Computed values

HLE17 gives the (110) surface plane of Al<sub>2</sub>NP (space group Pmc2<sub>1</sub>, orthorhombic) (9.0 Å slab) an electron affinity of 4.05 eV.
rVV10 gives a sheet of InSbTe3 (space group Pnma) (4 layers) an electron affinity of 4.67 eV.
HSE predicts that the (110) surface plane of ZnCuAuRh (space group F-43m, cubic) (4.3 Å slab) has a density of states within about 0.2 eV of the Fermi level of 0.324 states/eV per atom.
rMS-RPBEl predicts that FeCu4Se4 (space group I-42m) (remark: doubtful: it includes the strain energy of another functional's geometry) has an energy of formation of -0.10 eV per atom.
r2SCAN+D3(BJ) gives Mg<sub>Sn</sub><sup>0</sup> in SnLaMg (space group P6<sub>3</sub>/mmc, hexagonal) (36-atom cell, μ<sub>i</sub> = μ<sub>i</sub>(pure element)) a defect formation energy of 1.90 eV.
GGA-PBEsol gives the (100) surface plane of PbMgS<sub>2</sub> (space group C2/m, monoclinic) (5.6 Å slab) an electron affinity of 2.98 eV.
HSE predicts that the (100) surface plane of Cu<sub>5</sub>Pt<sub>2</sub>Ge (space group Pbam, orthorhombic) (13.1 Å slab) has a theoretical band gap of 0.00 eV.
HSE gives FeTiP (space group P-62m, hexagonal) a density of states within about 0.4 eV of the Fermi level of 0.335 states/eV per atom.
TM gives Bi<sub>Mg</sub> in MgB<sub>4</sub> (space group Pnma, orthorhombic) (1 of 8 replaced) a theoretical gap between filled and empty levels of 0.000 eV.
r²SCAN predicts that Ge<sub>Bi</sub> in BiLaCs<sub>2</sub>Se<sub>4</sub> (space group P2/m, monoclinic) (1 of 4 replaced) has a net spin moment of the cell of 1 μB and a largest spin moment on one atom of 0.159 μB.
GGA-PBEsol gives Pt<sub>2</sub>Ir (space group P-3m1, trigonal) a density of states within about 0.2 eV of the Fermi level of 1.490 states/eV per atom and a mean Fermi velocity of 4.002 10⁵ m/s.
EV93 gives Sn<sub>Ge</sub> (4-fold site) in GaAu<sub>4</sub>La<sub>2</sub>Ge<sub>3</sub> (space group C222, orthorhombic) (1 of 9 replaced) a density of states within about 0.4 eV of the Fermi level of 0.368 states/eV per atom.
PBEsol+D3 predicts that the (110) surface plane of AgCs<sub>5</sub>Br<sub>4</sub> (space group I4/mmm, tetragonal) (7.2 Å slab) has an ionization potential of 3.33 eV.
r²SCAN predicts that In<sub>3</sub>PtLaMg (space group Pmma, orthorhombic) (remark: doubtful: it includes the strain energy of another functional's geometry) has an energy of formation of -0.72 eV per atom.
GGA-PBEsol gives the (001) surface plane of wolframite-type VInO<sub>4</sub> (9.8 Å slab) a surface energy of 0.96 J/m².
r²SCAN gives the (11-20) surface of LaYNi4Sn2 (space group P-6m2) (8.7 Å film) a mean distance to the nearest neighbour of 2.589 Å, a distance between the film's outermost nuclei of 6.811 Å and a shortest distance between two atoms of 2.511 Å.